We ran rVV10 on Li2MgBr4 (space group Cmmm) (+0.75% shear strain between [100] and [001]) and found that its lowest optical phonon at the zone centre (negative if imaginary) is 68.61 cm⁻¹.

When AlCa3O (space group Pm-3m) (+1% strain applied along the [110] axis) is calculated with hybrid DFT (HSE06), the lowest optical phonon at the zone centre (negative if imaginary) is 151.0 cm⁻¹.

We ran PET-OMat-S (machine-learned potential) on RhMnTiGe (space group F-43m) and found that its lowest optical phonon at the zone centre (negative if imaginary) is 206.8 cm⁻¹.

When Zn2SiO4 (space group Cmmm) is calculated with rigid-ion Morse (force field), the lowest optical phonon at the zone centre (negative if imaginary) is -253.7 cm⁻¹.

When SnBaLi2O4 (space group I-42m) is calculated with DFT (PBEsol), the lowest optical phonon at the zone centre (negative if imaginary) is 131.8 cm⁻¹, the mean electronic relative permittivity is 3.805, the long-wavelength refractive index (mean over directions) is 1.951 and the birefringence (extraordinary less ordinary index) is 0.043.

We ran DFT (r2SCAN) on Sc3Na2CsSe6 (space group Cm) and found that its lowest optical phonon at the zone centre (negative if imaginary) is 63.59 cm⁻¹, its mean electronic relative permittivity is 6.074 and its long-wavelength refractive index (mean over directions) is 2.465.

We ran PET-MAD-S 1.6 (machine-learned potential) on HfTiSi (space group I4/mmm) and found that its lowest optical phonon at the zone centre (negative if imaginary) is 95.23 cm⁻¹.

We ran DFT (r2SCAN) on NbCo2Si2 (space group I4/mmm) (keeping the Co2HfSi2 lattice) and found that its lowest optical phonon at the zone centre (negative if imaginary) is 118.2 cm⁻¹.

When Sc2Se (space group P4/nmm) is calculated with MACE-MPA-0 (machine-learned potential), the lowest optical phonon at the zone centre (negative if imaginary) is 74.51 cm⁻¹.

We ran DFT (PBEsol) on Zn2Ge2P3Bi (space group C2) and found that its lowest optical phonon at the zone centre (negative if imaginary) is 61.10 cm⁻¹.

When In3Se2SF3 (space group R32) is calculated with DFT (r2SCAN), the lowest optical phonon at the zone centre (negative if imaginary) is -136.8 cm⁻¹, the mean electronic relative permittivity is 6.443 and the long-wavelength refractive index (mean over directions) is 2.538.

When Cd5S3Te2 (space group I-4m2) (-2.25% uniaxial strain along [001], other dimensions held) is calculated with Stillinger-Weber (force field), the lowest optical phonon at the zone centre (negative if imaginary) is 51.98 cm⁻¹.